Calculated properties

compound  symmetry  method  height of the branch point above the valence-band top [eV]
GaSiO3  I41/a  an estimate of the branch point (r2SCAN)  2.28
chalcopyrite BeSiAs2  I-42d  an estimate of the branch point (r2SCAN+rVV10)  0.19